Computed values

r2SCAN+rVV10 gives a single W adatom on Mo(110) with Ga in a quarter of its top layer (remark: not checked against measurements; the added element's arrangement is assumed) a ΔE_hop, easy direction of 1.522 eV and an E_a (exchange mechanism, adatom with surface atom) of 1.087 eV.
DFT-LDA gives a bilayer of GaSe-type GaInS2 (S-Ga-In-S from the bottom) on GaSe in AbbA CaaC stacking (sites lettered from the bottom, anions in capitals, strained to a common lattice) (remark: not checked against measurements) a calculated band-gap energy of 1.4 eV.